Computed values

r2SCAN meta-GGA gives a Zn atom (bonded to 4 O at 1.93 to 2.07 Å) (the lower in coupling of 2 such) in a-InGaZnO4 at a low density of 5.53 g/cm³ (defect-free, melt-quenched sample 7) (remark: such values missed their lab check; a learned potential made the glass) a ⁶⁷Zn quadrupole coupling constant (C_Q) of 19.1 MHz and an asymmetry parameter of the nuclear quadrupole interaction of 0.88.